First-principles data

Formula, Space group, System, Functional, Remark, Result
amorphous InGaZnO4 with a low mass density of 5.24 g cm⁻³, -, "Zn atom (bonded to 4 O and 1 H; to 4 O without the defect; 1.94 Å from the defect) at an O vacancy with one H 3.1 Å away (charge -1; as H on metal; the missing O was bonded to 1 In, 2 Ga and 1 Zn; the metals nearest to the vacant site are Zn at 1.6 Å, In at 2.0 Å, Ga at 2.3 Å, In at 3.2 Å and Ga at 3.4 Å)", LAK on r2SCAN geometries, "such values missed their lab check; a learned potential made the glass; it may ionize in a larger cell; metals trap two of the electrons, and in HSE06 such forms are almost never as stable as charge +1", quadrupole coupling C_Q of ⁶⁷Zn 39.7 MHz
4H-silicon carbide, -, "C-on-Si antisite next to Sc replacing Si, 4H, q = -1, C1 defect symmetry", HSE06 at r2SCAN's lattice, -, "mean distance from C to 2 C neighbours (for the defect's C, 96-site cell, one k-point) 1.616 Å"
a free-standing (101) film of 6 cation layers cut from tetragonal (P42/nmc) ZrO2, -, "indexed on a 3.6 × 3.6 × 5.2 Å cell, bare, doped with 2 Ga for Zr and 1 O vacancy per 45 Å² cell, dopants in the second cation layer", r2SCAN on r2SCAN+rVV10 geometries, not checked against measurements, solution energy (taking up β-Ga2O3 and giving off monoclinic ZrO2) 0.558 eV per Ga; change on doping in the vacuum-level step (face near the dopants minus far face) -0.20 eV
the fcc Cu(111) / 7 atomic planes of N-terminated rock-salt TaN(111) / fcc Cu(111) junction, -, "listed from the bottom up, matched at 13:9:13 surface cells, strained by up to 1.5%, each crystal's close-packed rows turned from the last one's by 14° then 14°, the two leads aligned", r2SCAN, this method missed its lab check; an idealized interface; a layer is distorted or partly rebuilt; counted to the lower form of the bare face, work of adhesion (between the lower Cu and the TaN) 1.42 J/m²; work of adhesion (between the TaN and the upper Cu) 1.38 J/m²
amorphous In-Zn oxide (In:Zn = 1:1), -, hydroxyl's O at interstitial H (charge +1), HSE06 ΔSCF on r2SCAN geometries, "a learned potential made the glass; without the cell's charged background, about 0.2 eV higher per unit of positive charge; some sites aren't minima in HSE06; some sites include a lasting rearrangement of the glass", "core-level O 1s binding-energy shift (relative to its element's mean in the defect-free film, mean over 28 sites) 1.53 eV; core-level O 1s binding-energy shift (relative to its element's mean in the defect-free film, lowest of 28 sites) 0.64 eV; core-level O 1s binding-energy shift (relative to its element's mean in the defect-free film, highest of 28 sites) 2.20 eV; core-level O 1s binding-energy shift (relative to its element's mean in the defect-free film, mean over the 9 sites where it's bonded to 2 In and 1 Zn) 1.36 eV; core-level O 1s binding-energy shift (relative to its element's mean in the defect-free film, mean over the 8 sites where it's bonded to 3 In) 1.58 eV; core-level O 1s binding-energy shift (relative to its element's mean in the defect-free film, mean over the 6 sites where it's bonded to 1 In and 2 Zn) 1.82 eV"
CH3CH2CH2CH2 adsorbed on Rh(100), -, -, rev-vdW-DF2, -, shortest bond from adsorbate C to surface Rh 2.09 Å; C-C bond length within the adsorbate 1.52 Å
"(0001) face of wurtzite-structure ZnO after hydroxylation, carrying 5.6 OH bridges per nm²", -, "C atom (bonded to 3 F and C; one of 2 alike) of intact adsorbed hexafluoroacetylacetone (enol), adsorption density 0.92 nm⁻²", r2SCAN ΔSCF on r2SCAN+rVV10 geometries, "its lab check passed, but had no case like this; the slab has an unscreened polarization field; the slab's own field lowers the top's lines by roughly 0.2 eV against the substrate's; a bond of the surface opens", "core-level C 1s binding energy (from the vacuum level of the adsorbate-free surface, calibrated to one measured line) 295.17 eV"
protolytic ligand substitution of Ga(CH3)3(g) with CH3CH(CH3)OH(g) that produces Ga(CH3CH(CH3)O)(CH3)2(g) and releases CH4(g), -, -, ωB97M-V//ωB97X-D3(BJ), -, reaction enthalpy at 298 K -89.5 kJ/mol; Gibbs energy of reaction at 100 °C and 1 bar -76.9 kJ/mol; Gibbs energy of reaction at 200 °C and 1 bar -73.0 kJ/mol; Gibbs energy of reaction at 300 °C and 1 bar -68.9 kJ/mol; Gibbs energy of reaction at 400 °C and 1 bar -64.7 kJ/mol
α-quartz germanium oxide, -, "Y replacing Ge next to an O vacancy, charge 0, spin 1/2, about C1 symmetry, nucleus: O with 2 Ge at 1.75 to 1.77 Å, 1.77 Å from the atom with the most spin", r2SCAN on HSE06 geometries, this charge is never the stable one, quadrupole coupling eQVzz/h of ¹⁷O -6.19 MHz; net spin on the atom (in its Voronoi cell) 0.086 electrons
hydroxylated α-Al2O3(0001) slab carrying 15.3 bridging OH groups per square nanometre, -, "reaction O-H* + BMe3 → O-BMe2* + CH4 (first ligand exchange), lateral cell size 1.37 nm²", transition-state theory on r2SCAN+rVV10, this method missed its lab check on barriers, "log10 of the rate of crossing the barrier in s⁻¹ (from the gas at 1 Torr, per free site, 100 °C) -13.7; log10 of the rate of crossing the barrier in s⁻¹ (from the gas at 1 Torr, per free site, 200 °C) -11.1; log10 of the rate of crossing the barrier in s⁻¹ (from the gas at 1 Torr, per free site, 300 °C) -9.3; log10 of the rate of crossing the barrier in s⁻¹ (from the gas at 1 Torr, per free site, 400 °C) -8.1; log10 of the rate constant of crossing the barrier in s⁻¹ (from the adsorbed state, 100 °C) -8.3; log10 of the rate constant of crossing the barrier in s⁻¹ (from the adsorbed state, 200 °C) -4.3"
HfZrO4, Pc, "C on O's site, on the O site with 1 Hf + 2 Zr neighbours at a mean 2.11 Å, net spin 1 μB at charge +1 and 0 μB at charge 0, in a metastable form at charge +1", HISS, one charge is never the lowest (negative U); such values missed their lab check, vertical emission energy if radiative (electron capture at charge +1) 1.69 eV; vertical photoionization energy (electron release from charge 0) 4.00 eV
CH3CH2I* dissociation to CH2CH2I* + H* on I/Mo(110) with 5.3 I atoms/nm², -, lateral cell area: 1.12 nm², harmonic transition-state theory on rev-vdW-DF2, "this method missed its lab check on clean surfaces' barriers; the barrier may be too high, as the path starts above the reactants' lowest state; any barrier to entering the layer is left out; the saddle is mainly another motion than the bond's breaking; further bonds break past the saddle", "log10 of the reaction probability per collision from the gas (300 °C, if the layer doesn't block it) -1.5"